According to HSE, an O vacancy with added H and F near the interface of amorphous Al2O3 on amorphous InGaZnO4 (0.7 Å into the amorphous InGaZnO4 from interface 2) (remark: one site in one model; not checked against measurements) has a binding energy (positive if bound) relative to a free H atom and a free F atom (charge +1 before and after) of 7.19 eV and a binding energy (positive if bound) relative to a free H atom and a free F atom (charge 0 before and after) of 7.81 eV.
At the TASK level, oxygen vacancy near the a-HfO2/a-InGaZn4O7 interface (4.0 Å into the amorphous InGaZn4O7 from interface 1, at a site bonded to 1 In + 3 Zn) (remark: one site in one model; shallow levels aren't counted; a nearby site is lower; a lower state of another sort isn't counted; a lower structure may be missing) shows a stable charge state at the VBM of amorphous InGaZn4O7 of 2 e and a stable charge state at the CBM of amorphous InGaZn4O7 of 0.00 e.
According to HSE06 (partly with r²SCAN force constants) + T-matrix and Boltzmann transport, Se on N's site in wurtzite GaN (space group P63mc) (charge +1, no free-carrier scattering, 1e20 defects/cm³, averaged over directions) (remark: the same calculation in r2SCAN missed its lab check on dopants that give free carriers; the defect's scattering is probably a little low) has a κL at 200 K of 182 W/m-K, a κL at 400 K of 96.2 W/m-K and a κL at 600 K of 68.1 W/m-K.
According to transition-state theory on optB88-vdW//r²SCAN+rVV10, the reaction HBpin → B(pin)* + H* (HBpin = pinacolborane) on Cu (111), bare (0.88 nm² cell, gas at 10 Pa) (remark: r2SCAN+rVV10 missed its lab check on sticking probabilities) has an activation energy for reaction out of the adsorbed state from the Arrhenius equation at 250 °C of 0.54 eV, a log10 of the rate constant from the adsorbed state in s⁻¹ at 250 °C of 7.9, a log10 kr (reverse reaction, kr in s⁻¹) at 250 °C of 9.2 and a log10 of the reaction probability per impingement at T = 250 °C of -3.6.
According to LAK ΔSCF on r²SCAN geometries, an In atom (with a share of the trapped electrons; neighbours O at 2.07, 2.18 and 2.38 Å; nearest metal Ga at 2.81 Å; 4.03 Å from the defect) at an O vacancy holding one H (charge -1; as H on metal; the missing O was bonded to 3 In and 1 Zn; nearest metals In at 2.1 Å, Zn at 2.3 Å, In at 2.5 Å, In at 2.8 Å and Ga at 3.0 Å) in amorphous InGaZnO4 (remark: not checked against measurements; a learned potential made the glass; it may ionize in a larger cell; metals trap two of the electrons, and in HSE06 such forms are almost never as stable as charge +1; includes a lasting rearrangement of the glass; without the cell's charged background, about 0.2 eV higher per unit of positive charge) has an In 3d BE shift vs. mean In BE of the defect-free film of -0.49 eV.
According to B2GP-PLYP-D3(BJ)//ωB97X-D3(BJ), the gas-phase dissociative electron attachment e⁻ + GeMe(NH2) → Ge(NH2)⁻ + CH3 (remark: not checked against measurements) has a thermochemical reaction threshold ΔE(0 K) of 2.54 eV.
According to r²SCAN ΔSCF on r²SCAN+rVV10 geometries, a surface Al atom (bonded to 4 O; 2.4 Å below the adsorbate-free surface's top heavy atom) beside reacted TiCl4 (split into Cl3Ti (on Al and O) and Cl (on Al)) on bare a-Al2O3 surface (coverage 0.90 per nm²) (remark: its lab check passed, but had no case like this; one small patch, and a learned potential made the glass; other products may be lower) has an Al 2p3/2 binding energy shift relative to the substrate peak of 0.40 eV, an initial-state term of ΔEB(Al 2p3/2) relative to the substrate line of 0.36 eV and an Al 2p3/2 core-level shift from the substrate line (final-state part only) of 0.04 eV.
According to TASK, oxygen vacancy near the a-HfO2/a-InGaZnO4 interface (6.3 Å into the amorphous InGaZnO4 from interface 1) (remark: one site in one model; a metastable level in HSE06; the glass itself may hold the carrier; includes a wider rearrangement of the stack; the same calculation in HSE06 missed its lab check) has a (+1/0) charge transition level above the VBM of amorphous InGaZnO4 of 0.93 eV.